Calculated properties

PBEsol run on NaLaHf2O6 in Imm2 (remark: doubtful) finished: direction-averaged hole mass m_h (harmonic mean) = 1.671 mₑ
HSE06@PBE run on (10-10) wurtzite AlP surface, 16.7-Å-thick slab finished: ionisation energy = 6.16 eV
MEAM (force field) run on MnNi4 in I4/mmm finished: bulk elastic modulus = 175 GPa
LDA run on Sn3Se2Te in Immm (remark: doubtful: it includes the strain energy of another functional's geometry) finished: ΔH_f = -0.35 eV atom⁻¹
PBEsol run on In2CTe in R3m, (11-20) surface, 3.9 Å film finished: average nearest-neighbor distance ⟨d_NN⟩ = 2.288 Å, slab thickness between the outermost nuclei = 2.655 Å, smallest interatomic separation = 2.107 Å
PBEsol run on TiVO4 in P1, neutral vanadium-site vacancy, 36-atom host supercell finished: average displacement of first-nearest-neighbor atoms away from the defect site = 0.157 Å, maximum host-atom displacement Δr_max = 0.351 Å
PBEsol run on (100) Lu4S5O surface in C2, 9.8-Å-thick slab finished: specific surface energy = 0.69 J/m^2
PET-OMat-S (machine-learned potential) run on ordered Ga1.5Al0.5O3 in R3, Si substitutional on Al, 1 out of 4 finished: substitution energy = 2.13 eV
PBE run on ZrTi2SnTe8 in P2/m, In substituting for Sn, 1 in 4 finished: DOS within ~0.4 eV of E_F = 0.499 states/eV per atom
PBEsol run on Co4GeSi3 in R3, Fe substituting for Co (next to 6 Co, 1 Ge and 6 Si), 1 in 16 finished: unit-cell parameter a = 6.261 Å, c-axis length = 7.709 Å, average nearest-neighbor distance at the 13-coordinate dopant site = 2.536 Å, per-atom volume change ΔV/V_0 = 0.138 %
r2SCAN+D3(BJ) run on (11-20) ScCdInO4 surface in R3m, 8.5-Å-thick slab finished: calculated E_gap = 2.02 eV
PBEsol run on Co2Ni2Cu3Pd in Pmm2 (remark: doubtful: it includes the strain energy of another functional's geometry) finished: mixing enthalpy with respect to Pmm2 CoNiCu2 and Pmm2 CoNiPd2 = 1.903 meV/atom
PBE run on Lu2Si4TaNbO16 in P-4m2 finished: m_e* = 1.95 mₑ
MACE-MPA-0 (machine-learned potential) run on (11-20) Ti surface in P6/mmm, 9.0-Å-thick slab finished: specific surface energy = 1.81 J/m^2; vs measured: Ti (phase not stated): mean surface energy = 1.69 J/m² (at the melting point)
WC run on LaSb2 in Cmce, (110) surface, 8.9 Å film (remark: doubtful: it includes the strain energy of another functional's geometry) finished: specific surface energy = 0.99 J/m^2
MACE-MPA-0 (machine-learned potential) run on SnSi2Ge3 in P3m1 finished: ΔH_f = 0.08 eV atom⁻¹